{"formula": "Li2EuSiO4", "sg": "I-42m", "xc": "DFT-r2SCAN", "formation energy [eV per atom]": -2.86}
{"formula": "TiRh5P", "sg": "P4/mmm", "xc": "DFT-r2SCAN", "formation energy [eV per atom]": -0.72}
{"formula": "CN3SO2F3", "sg": "P2_1/c", "xc": "r2SCAN+rVV10", "formation energy [eV per atom]": -0.77}
{"formula": "MgRh3O6", "sg": "P2/m", "xc": "DFT-r2SCAN", "formation energy [eV per atom]": -1.26}
{"formula": "Mg3AuZn2", "sg": "P4/mmm", "xc": "DFT-r2SCAN", "formation energy [eV per atom]": -0.26}
{"formula": "YTiGe4", "sg": "Amm2", "xc": "DFT-r2SCAN", "formation energy [eV per atom]": -0.52}
{"formula": "Cs2LiLa(BO3)2", "sg": "Pbcm", "xc": "DFT-r2SCAN", "formation energy [eV per atom]": -2.72}
{"formula": "Ni12Zn3Al", "sg": "P4/mmm", "xc": "DFT-r2SCAN", "formation energy [eV per atom]": -0.18}
{"formula": "TaRuSi", "sg": "Ima2", "xc": "DFT-r2SCAN", "formation energy [eV per atom]": -0.68}
{"formula": "Rb2YNpS4", "sg": "P2/m", "xc": "r2SCAN+rVV10", "formation energy [eV per atom]": -2.05}
{"formula": "Ca3Ru4Sn4", "sg": "I-43m", "xc": "DFT-r2SCAN", "formation energy [eV per atom]": -0.36}
{"formula": "Zr2NbSn", "sg": "P4/mmm", "xc": "DFT-r2SCAN", "formation energy [eV per atom]": -0.33}